1. pristine (111) facet of Ir, ordered monolayer of the thiol C12H10S (R-SH → RS* + ½ H2, R = biphenyl-4-yl), areal density 3.93 nm⁻², 2-molecule supercell: r2SCAN+rVV10 on rev-vdW-DF2 geometries (remark: not checked against measurements) surface work function prior to functionalisation 5.65 eV
2. pristine (111) facet of Al, ordered monolayer of the thiol C6H5F9S (R-SH → RS* + ½ H2, R = 1H,1H,2H,2H-perfluorohexyl), areal density 2.42 nm⁻², 1-molecule supercell: rev-vdW-DF2 (remark: not checked against measurements) surface work function prior to functionalisation 4.24 eV